Computed values

## orthorhombic AlGa3Hf4 [No. 47]
RPBE results
calculated band-gap energy: 0.0 eV

## rhombohedral CrKSSe [No. 160]
DFT-PBE results
cell volume per atom: 22 Å³/atom

## rhombohedral AgCoMo3Nb3 [No. 146]
DFT (r2SCAN) results
remark: doubtful: it includes the strain energy of another functional's geometry
formation energy: 0.2 eV per atom

## orthorhombic CrKO3Rb [No. 64]
PBE+U results
formation energy: -2.0 eV per atom

## Ta3Al2C3Si2 [R3m]
DFT (LDA) results
DOS near E_F (about ±0.2 eV): 0.228 states/eV per atom

## hexagonal Cr3Ge2Mn3 [No. 187]
MACE-MPA-0 (machine-learned potential) results
lowest zone-center optical phonon frequency (negative if imaginary): -40.71 cm-1

## In3GaTeSe3 [P3m1], +2.25% shear strain between [11-20] and [1-100]
PET-OMAD-S+D3(BJ) (machine-learned potential) results
elastic strain energy: 0.857 meV per atom
shear component of the stress tensor: 0.448 GPa

## monoclinic Br2HLiMg [No. 10]
PBEsol0 results
calculated smallest valence-to-conduction band gap at the same k-point: 5.925 eV

## orthorhombic CuSeO4 (copper(II) selenate) [No. 63]
DFT-PBE results
remark: without LO-TO splitting
highest Γ-point phonon frequency: 798 cm-1

## tetragonal Al3Cu3F6N2 [No. 115], under an applied pressure of 8 GPa
DFT-PBE results
change in cell volume: -6.925 %

## monoclinic SeSn3Te2 [No. 12]
DFT (r2SCAN) results
unit-cell edge length a: 7.655 Å
b: 13.29 Å
length of lattice vector c: 7.656 Å
ρ: 6.246 g/cm3
mean nearest-neighbour distance: 3.074 Å
cell angle beta (conventional cell): 109.6 degrees

## InAl2N3 [P3m1], -3% biaxial strain in the (0001) plane
DFT-PBEsol results
remark: doubtful
static dielectric constant ε_0: 10

## tetragonal O6Sr2TiZr [No. 123], under an applied pressure of 1.5 GPa
DFT-PBEsol results
change in cell volume: -0.851 %

## triclinic F10NiRb2Zn3 [No. 2]
PBE+U results
largest local magnetic moment (spin contribution): 1.840 Bohr magnetons

## orthorhombic Hf2NbO8Ti [No. 25]
DFT (LDA) results
formation energy: -3.5 eV per atom

## monoclinic NbO10Ta2V [No. 6], uniaxial strain ∥ [001]: +0.75%
HSEsol results
calculated smallest valence-to-conduction band gap at the same k-point: 3.102 eV

## trigonal HfTe4W [No. 156], under an applied pressure of 2 GPa
rev-vdW-DF2 results
change in cell volume: -5.059 %

## orthorhombic Ba3O9SnTi2 [No. 65], under an applied pressure of 2.5 GPa
DFT-PBE results
remark: doubtful
hole eff. mass (directional harmonic avg.): 1.221 m_e

## rhombohedral K2NbO6Ta [No. 160]
DFT-PBEsol results
effective mass of electrons: 0.47 m_e

## tetragonal CoFe2Pd5 [No. 123]
PET-OMat-S (machine-learned potential) results
bulk elastic modulus: 146 GPa

## monoclinic Ge5Si11 [No. 6], +1% isotropic strain within the (010) plane
GFN1-xTB (tight binding) results
cell volume per atom: 23 Å³/atom

## rhombohedral Pb2Pt3STe [No. 160]
PET-OMAD-S (machine-learned potential) results
remark: doubtful: it relaxed to a cell whose proportions differ from the given one's by over 8%; without LO-TO splitting
highest Γ-point phonon frequency: 327 cm-1

## SrCaPI [Pmm2], at 1.5 GPa
DFT-PBEsol results
cell volume per atom: 39 Å³/atom

## hexagonal CdS (cadmium(II) sulfide) [No. 186], +0.5% isotropic strain within the (10-10) plane
hybrid DFT (HSE06) results
calculated band-gap energy: 2.1 eV
lab value: unstrained CdS (sphalerite, F-43m): band gap 2.42 eV (298 K)